Within r²SCAN+SOC, Si substituting for Al in TiTa2AlC2 in P63/mmc (1 in 8) is found to have a density of states within about 0.4 eV of the Fermi energy of 0.268 states/eV per atom.
Within rMS-RPBEl, a neutral S vacancy (site 1 of 7) in Mo3TaS7Te in P3m1 (36-site supercell) is found to have a density of states within about 0.4 eV of the Fermi energy of 0.141 states/eV per atom.
Within r²SCAN+SOC, a Zn atom occupying a Mg lattice site (site 2 of 3) in Ga3InMg4Ba2 in P-4m2 (1 in every 16 substituted) is found to have a density of states within about 0.4 eV of the Fermi energy of 0.566 states/eV per atom.
A C atom occupying a N lattice site in Sn2Ca4N in I41/amd (1 in every 4 substituted) was studied in GGA-PBEsol, where its density of states within about 0.4 eV of the Fermi energy equals 0.462 states/eV per atom.
Within AM05, Co3FeSc4 in I4/mmm is found to have a density of states within about 0.4 eV of the Fermi energy of 0.885 states/eV per atom.
Within SOGGA, a neutral Au vacancy (next to 6 Ag and 6 Au) in Au5Ag6Ga in C2/m (36-atom cell) is found to have a density of states within about 0.4 eV of the Fermi energy of 0.302 states/eV per atom.
Within r²SCAN+D3(BJ)+SOC, a neutral Au vacancy (site 5 of 5) in GaAg3Au12 in P4/mmm (32-site supercell) is found to have a density of states within about 0.4 eV of the Fermi energy of 0.303 states/eV per atom.
A P atom occupying a N lattice site in WCrCN in P3m1 (1 in every 9 substituted) was studied in LDA, where its density of states within about 0.4 eV of the Fermi energy equals 0.506 states/eV per atom.
Within GGA-PBEsol, a neutral Pd vacancy (site 2 of 2) in Pd6FeHf in P63/mmc (32-site supercell) is found to have a density of states within about 0.4 eV of the Fermi energy of 0.593 states/eV per atom, a spin polarization near E_F of -29.71 %, a total spin magnetic moment of the cell of 16.17 μ_B and a highest spin moment of any atom of 3.403 μ_B.
A neutral Al-on-Ti antisite in ScTi2Al4 in I4/mmm (28-atom cell) was studied in LDA, where its density of states within about 0.4 eV of the Fermi energy equals 0.832 states/eV per atom.
A W atom occupying a Sr lattice site (site 1 of 2) in Ru2Sr3LiO9 in P-3 (1 in every 9 substituted) was studied in r²SCAN, where its density of states within about 0.4 eV of the Fermi energy equals 0.480 states/eV per atom.
A Se atom occupying an As lattice site in Sc2AsSb in P4/mmm (1 in every 8 substituted) was studied in r²SCAN+rVV10, where its density of states within about 0.4 eV of the Fermi energy equals 0.173 states/eV per atom.